Computed values

According to GGA-PBEsol, the (110) surface of Fe5Pt4Pd [P2/m] (9.2 Å film) has a work function of 4.81 eV. According to HSE03, a Ti substitutional on Zr (next to 4 Hf, 4 Zn and 4 Zr) in tetragonal HfZr₄Zn₃ [P4/mmm] (1 in 16) has an electronic density of states near the Fermi level (within about 0.4 eV) of 0.654 states/eV per atom. At the r2SCANh level, tetragonal Cs₂PoCl₂Br₄ [I4/mmm] shows a theoretical max. energy gap near E_F of 3.681 eV and a theoretical occupied-unoccupied gap of 3.681 eV. At the r²SCAN level, a (100) slab of tetragonal PtGaSi [P4/nmm] (10.2 Å film) shows a mean distance to the closest neighbouring atom of 2.471 Å, a slab thickness d between the centres of the outermost atoms of 8.256 Å and a closest atom–atom distance of 2.374 Å.